Computed values

[r2SCAN+rVV10//rev-vdW-DF2] reaction Al(iPr-amd)Cl2* → Al(iPr-amd)Cl* + Cl* on Al/Co-terminated CoAl(110), iPr-amd: N,N'-diisopropylacetamidinate (remark: the same calculation in rev-vdW-DF2 missed its lab check; the program warned about an electronic state; the slab's lower magnetic state isn't used): barrier height from the adsorbed reactant to the transition state = 0.26 eV
[transition-state theory on rev-vdW-DF2//r2SCAN+rVV10] AlN(0001) with θ(NH₂) = 0.75 and θ(NH₃) = 0.25 per top-layer Al atom, reaction MoCl5 → MoCl4(NH)* + Cl* (in which its Mo-Cl bond parts, with what it took from the surface in brackets), A = 1.00 nm², P = 10 Pa (remark: this method missed its lab check on sticking probabilities; includes a surface proton's move; other bonds change too; the polar slab has an unscreened field; with estimated vibrations): log10(net TOF / s⁻¹) at 150 °C, without competing reactions = -6.5, log10(net TOF / s⁻¹) at 250 °C, without competing reactions = -5.7, log10(net TOF / s⁻¹) at 350 °C, without competing reactions = -5.1, log10(net TOF / s⁻¹) at 450 °C, without competing reactions = -4.6
[scalar-relativistic ωB97M-V] an isolated pair of neutral In and Hg atoms, lowest electronic state found, classical scattering by the repulsive part of the potential, by centre-of-mass energy (remark: not checked against measurements): transport cross-section σ_tr at E = 100 eV = 5.88 Å², transport cross-section σ_tr at E = 300 eV = 3.85 Å², transport cross-section σ_tr at E = 1000 eV = 2.21 Å², transport cross-section σ_tr at E = 3000 eV = 1.24 Å²
[rev-vdW-DF2] adsorbed BO on Al/Sc-terminated Al₃Sc(111): q_ads (Bader) = -1.27 e, adsorption-induced work function change at a coverage of one adsorbate per 1.16 nm² = 0.25 eV, highest adsorbate normal-mode frequency (harmonic approximation) = 1491 cm⁻¹
[r2SCAN+rVV10 with HSE06 band edges] rhombohedral germanium telluride, Se_Te, at the chemical-potential limit giving the lowest formation energy, Δμ(Se) = -0.48 eV, Δμ(Te) = -0.08 eV (elemental references) (remark: not checked against measurements): formation energy at the VBM for charge state 0 = 0.18 eV, defect formation energy with E_F halfway between the VBM and CBM = 0.18 eV
[r2SCAN+rVV10] iridium (111) surface, bare before adsorption, with 5.2 × 10¹⁴ F atoms/cm² adsorbed, cell area 0.76 nm²: mean Bader charge of added F bonded to 1 Ir = -0.54 e, mean bonded F-Ir interatomic distance, added F attached to 1 Ir = 1.912 Å
[optB88-vdW//r2SCAN+rVV10] bare Cu(111), reaction RuCp2 → C10H9Ru* + H* (by C-H scission; RuCp2 = bis(cyclopentadienyl)ruthenium) at a full inhibitor layer of butanethiol (bound by BuSH → C4H9S* + ½ H2; 6.1 per nm²), 1.48 nm² cell (remark: not checked against measurements; a surface atom is drawn up, over an unknown barrier; from a constrained structure, not a true saddle): transition-state energy referenced to the reactants at infinite separation = 3.70 eV, activation barrier from the adsorbed state = 4.23 eV, shift of the transition-state energy by the inhibitor, inhibited less uninhibited surface, each at its best site = 3.30 eV
[ωB97M-V//ωB97X-D3(BJ)] gas-phase ion-pair formation e⁻ + WOCl4(SMe2) → WOCl4⁻ + Me2S⁺ + e⁻ (remark: not checked against measurements): 0 K thermochemical limit for the reaction = 5.45 eV